Calculated properties

PBEsol gives monoclinic TiZrPb2O6 in Pm, No. 6 (remark: doubtful: the cell and its end members may not have kept one structure) an energy of mixing from PbTiO3 and PbZrO3 in the P21/m structure of 46.00 meV/atom.